Calculated properties

When wurtzite Al0.75Sc0.25N with Hf on 6.25% of the cation sites and compensating vacancies on 2.08% of the cation sites (stress-free, one quasi-random Al32Sc12Hf3N48 cell) is calculated with HSE06, the clamped static relative permittivity perpendicular to the c axis is 9.27 and the ε$_∥$(0) for E ∥ c at fixed strain is 14.77.

When arsenic-substituted AlN in the wurtzite structure at an anion-site concentration of 8.33% (relaxed lattice, Al$_{48}$N$_{44}$As$_4$ simulation cell) is calculated with HSE06, the clamped static relative permittivity perpendicular to the c axis is 8.59 and the ε$_∥$(0) for E ∥ c at fixed strain is 10.78.

We ran r2SCAN on Gd-doped wurtzite GaN with Gd on 16.7% of cation sites (stress-free, Ga$_{40}$Gd$_8$N$_{48}$ SQS supercell, one configuration) (remark: not checked against measurements) and found that its clamped static relative permittivity perpendicular to the c axis is 10.92 and its ε$_∥$(0) for E ∥ c at fixed strain is 12.75.

When wurtzite Al$_{0.67}$Sc$_{0.33}$N carrying Si on the cation sublattice at 2.08% site occupancy and C on the anion sublattice at 2.08% site occupancy (stress-free, Al$_{31}$Sc$_{16}$SiCN$_{47}$ SQS supercell, one configuration) is calculated with PBEsol, the clamped static relative permittivity perpendicular to the c axis is 10.11 and the ε$_∥$(0) for E ∥ c at fixed strain is 14.42.

When Y-doped wurtzite GaN with Y on 16.7% of cation sites ((0001) film, in-plane biaxial strain +3%, a single quasi-random Ga$_{40}$Y$_8$N$_{48}$ configuration) is calculated with PBEsol (remark: not checked against measurements), the clamped static relative permittivity perpendicular to the c axis is 12.24 and the ε$_∥$(0) for E ∥ c at fixed strain is 14.68.

When Er-doped wurtzite AlN with Er on 50% of cation sites (stress-free, Al$_{24}$Er$_{24}$N$_{48}$ SQS supercell, one configuration) is calculated with LDA, the clamped static relative permittivity perpendicular to the c axis is 11.10 and the ε$_∥$(0) for E ∥ c at fixed strain is 15.47.

When wurtzite-structure AlN with an overall cation-site Y fraction of 16.7% and the dopants filling adjacent cation layers along c in turn (relaxed lattice, Al$_{40}$Y$_8$N$_{48}$ simulation cell) is calculated with r2SCAN, the clamped static relative permittivity perpendicular to the c axis is 9.63 and the ε$_∥$(0) for E ∥ c at fixed strain is 10.14.

We ran r2SCAN on wurtzite Al$_{0.67}$Sc$_{0.33}$N carrying Si on the cation sublattice at 4.17% site occupancy and C on the anion sublattice at 4.17% site occupancy (stress-free, Al$_{30}$Sc$_{16}$Si$_2$C$_2$N$_{46}$ SQS supercell, one configuration) and found that its clamped static relative permittivity perpendicular to the c axis is 9.74 and its ε$_∥$(0) for E ∥ c at fixed strain is 13.76.

We ran r2SCAN+rVV10 on wurtzite AlN:Si with 6.25% cation-site substitution and 2.08% of cation sites vacant for charge compensation (stress-free, Al$_{44}$Si$_3$N$_{48}$ SQS supercell, one configuration) and found that its clamped static relative permittivity perpendicular to the c axis is 7.92 and its ε$_∥$(0) for E ∥ c at fixed strain is 9.31.

When wurtzite Al$_{0.75}$Sc$_{0.25}$N carrying Hf on the cation sublattice at 8.33% site occupancy and C on the anion sublattice at 8.33% site occupancy (stress-free, Al$_{32}$Sc$_{12}$Hf$_4$C$_4$N$_{44}$ SQS supercell, one configuration) is calculated with r2SCAN, the clamped static relative permittivity perpendicular to the c axis is 9.92 and the ε$_∥$(0) for E ∥ c at fixed strain is 15.68.

When wurtzite Al$_{0.75}$Sc$_{0.25}$N:Si with 6.25% cation-site substitution and 2.08% of cation sites vacant for charge compensation ((0001) film, in-plane biaxial strain -2%, a single quasi-random Al$_{32}$Sc$_{12}$Si$_3$N$_{48}$ configuration) is calculated with LDA (remark: not checked against measurements), the clamped static relative permittivity perpendicular to the c axis is 9.47 and the ε$_∥$(0) for E ∥ c at fixed strain is 12.03.

When wurtzite ZnO:Ti with 4.17% cation-site substitution and 4.17% of cation sites vacant for charge compensation (stress-free, Zn$_{44}$Ti$_2$O$_{48}$ SQS supercell, one configuration) is calculated with r2SCAN+rVV10 (remark: not checked against measurements), the clamped static relative permittivity perpendicular to the c axis is 8.76 and the ε$_∥$(0) for E ∥ c at fixed strain is 10.26.

We ran LDA on wurtzite AlN with a Sc cation site fraction of 50% and every dopant column along c fully occupied (relaxed lattice, Al$_{24}$Sc$_{24}$N$_{48}$ simulation cell) and found that its clamped static relative permittivity perpendicular to the c axis is 10.96 and its ε$_∥$(0) for E ∥ c at fixed strain is 25.27.

We ran LDA on In/Y co-substituted wurtzite AlN with cation-site fractions of 4.17% In and 4.17% Y (stress-free, Al$_{44}$In$_2$Y$_2$N$_{48}$ SQS supercell, one configuration) and found that its clamped static relative permittivity perpendicular to the c axis is 8.58 and its ε$_∥$(0) for E ∥ c at fixed strain is 10.21.

We ran LDA on La-doped wurtzite Al$_{0.83}$Sc$_{0.17}$N with La on 16.7% of cation sites (stress-free, Al$_{32}$Sc$_8$La$_8$N$_{48}$ SQS supercell, one configuration) and found that its clamped static relative permittivity perpendicular to the c axis is 13.02 and its ε$_∥$(0) for E ∥ c at fixed strain is 16.37.

When wurtzite Al$_{0.75}$Sc$_{0.25}$N:Zr with 6.25% cation-site substitution and 2.08% of cation sites vacant for charge compensation ((0001) film, in-plane biaxial strain -3%, a single quasi-random Al$_{32}$Sc$_{12}$Zr$_3$N$_{48}$ configuration) is calculated with r2SCAN+rVV10 (remark: not checked against measurements), the clamped static relative permittivity perpendicular to the c axis is 9.45 and the ε$_∥$(0) for E ∥ c at fixed strain is 13.16.

We ran LDA on wurtzite AlN:Zr with 18.8% cation-site substitution and 6.25% of cation sites vacant for charge compensation (stress-free, Al$_{36}$Zr$_9$N$_{48}$ SQS supercell, one configuration) and found that its clamped static relative permittivity perpendicular to the c axis is 10.01 and its ε$_∥$(0) for E ∥ c at fixed strain is 16.54.

When wurtzite Al$_{0.75}$Sc$_{0.25}$N carrying Ca on the cation sublattice at 4.17% site occupancy and O on the anion sublattice at 4.17% site occupancy (stress-free, Al$_{34}$Sc$_{12}$Ca$_2$N$_{46}$O$_2$ SQS supercell, one configuration) is calculated with LDA, the clamped static relative permittivity perpendicular to the c axis is 9.51 and the ε$_∥$(0) for E ∥ c at fixed strain is 13.11.

When Be/Zr co-substituted wurtzite AlN with cation-site fractions of 4.17% Be and 4.17% Zr (stress-free, Al$_{44}$Be$_2$Zr$_2$N$_{48}$ SQS supercell, one configuration) is calculated with r2SCAN, the clamped static relative permittivity perpendicular to the c axis is 8.36 and the ε$_∥$(0) for E ∥ c at fixed strain is 10.09.

We ran LDA on Sc-doped wurtzite GaN with Sc on 33.3% of cation sites ((0001) film, in-plane biaxial strain -3%, a single quasi-random Ga$_{32}$Sc$_{16}$N$_{48}$ configuration) (remark: not checked against measurements) and found that its clamped static relative permittivity perpendicular to the c axis is 10.58 and its ε$_∥$(0) for E ∥ c at fixed strain is 12.00.

When wurtzite GaN with Mg on 16.7% of the cation sites and Si on 16.7% of the cation sites (stress-free, one quasi-random Ga32Mg8Si8N48 cell) is calculated with r2SCAN+rVV10 (remark: not checked against measurements), the clamped static relative permittivity perpendicular to the c axis is 9.47 and the ε$_∥$(0) for E ∥ c at fixed strain is 10.46.

We ran HSE06 on wurtzite AlN with Ge on 6.25% of the cation sites and compensating vacancies on 2.08% of the cation sites (stress-free, one quasi-random Al44Ge3N48 cell) and found that its clamped static relative permittivity perpendicular to the c axis is 7.88 and its ε$_∥$(0) for E ∥ c at fixed strain is 10.00.

When Ga-doped wurtzite Al$_{0.67}$Sc$_{0.33}$N with Ga on 8.33% of cation sites ((0001) film, in-plane biaxial strain +1%, a single quasi-random Al$_{28}$Sc$_{16}$Ga$_4$N$_{48}$ configuration) is calculated with r2SCAN+rVV10 (remark: not checked against measurements), the clamped static relative permittivity perpendicular to the c axis is 9.72 and the ε$_∥$(0) for E ∥ c at fixed strain is 14.00.

When wurtzite GaN with Ca on 4.17% of the cation sites and Ta on 2.08% of the cation sites (stress-free, one quasi-random Ga45Ca2TaN48 cell) is calculated with r2SCAN (remark: not checked against measurements), the clamped static relative permittivity perpendicular to the c axis is 10.00 and the ε$_∥$(0) for E ∥ c at fixed strain is 11.18.